Calculations on polar orthorhombic (Pca21) HfO2 with V on 3.12% of the cation sites and N on 1.56% of the anion sites (stress-free, one quasi-random Hf31VO63N cell) with r²SCAN+rVV10 yield an average transverse effective charge Z*T of V of 4.67 e, an average transverse effective charge Z*T of Hf of 5.22 e, an average transverse effective charge Z*T of O of -2.61 e and an average transverse effective charge Z*T of N of -2.26 e.